Calculated properties

When the reaction H2O2* → 2 OH* on Mo(110) precovered with 8.9 Cl per nm² (1.12 nm² cell) is calculated with harmonic transition-state theory on rev-vdW-DF2 (remark: this method missed its lab check on clean surfaces' barriers; the layer rearranges into a higher form than its reference, and a lower one may exist; the barrier may be too high, as the path starts above the reactants' lowest state; the saddle is mainly another motion than the bond's breaking), the log10 of the site-normalized backward rate constant in s⁻¹ at unit coverages, 300 °C is -33.4.
When the reaction RuCp2* + H* → Ru(Cp)* + CpH* on Ru(10-15) is calculated with harmonic transition-state theory on RPBE//rev-vdW-DF2 (remark: an adsorbate's ring lies on the surface, and has nearly left its metal; only an estimate, as no saddle converged), the log10 of the site-normalized backward rate constant in s⁻¹ at unit coverages, 300 °C is -10.4.
When the reaction Si$_{2}$H$_{6}$* → SiH$_{3}$SiH$_{2}$* + H* on Rh(211) precovered with 1.7 hfac per nm² (1.78 nm² cell, hfac: hexafluoroacetylacetonate) is calculated with harmonic transition-state theory on optB88-vdW//rev-vdW-DF2 (remark: the same calculation in rev-vdW-DF2 missed its lab check on clean surfaces' barriers; the layer rearranges into a higher form than its reference, and a lower one may exist; an adsorbate has partly split; an adsorbed state may be short-lived; the layer has a lower arrangement that the search missed; the search may have missed a lower arrangement of the layer; the saddle is mainly another motion than the bond's breaking), the log10 of the site-normalized backward rate constant in s⁻¹ at unit coverages, 300 °C is -13.3.